First-principles data

## reaction Mo(N(CH3)2)4* → Mo(N(CH3)2)3* + N(CH3)2* on Mo(110) precovered with 11.4 O per nm², 1.75 nm² cell
rev-vdW-DF2 results
remark: this method missed its lab check on clean surfaces' barriers; the layer has a lower arrangement that the search missed; the saddle has no imaginary mode on a rigid slab; the layer rearranges into a higher form than its reference, and a lower one may exist; getting through the layer probably has a higher barrier; it binds differently on the clean surface
energy of the transition state less that on the clean surface, both relative to the gas: 2.03 eV